DFT results

Formula, System, Functional, Remark, ¹⁷O quadrupolar coupling constant C_Q [MHz]
amorphous In-Ga mixed oxide with a molar In-to-Ga ratio of 1:5, "O atom (bonded to 1 In and 2 Ga; 3.92 Å from the defect) at an O vacancy holding one H (charge -1; as H on metal; the missing O was bonded to 1 In and 2 Ga; nearest metals In at 1.8 Å, Ga at 2.0 Å, Ga at 2.2 Å, Ga at 3.3 Å and Ga at 3.5 Å)", HSE06 on r2SCAN geometries, "such values missed their lab check; a learned potential made the glass; metals trap two of the electrons, and in HSE06 such forms are almost never as stable as charge +1", 5.20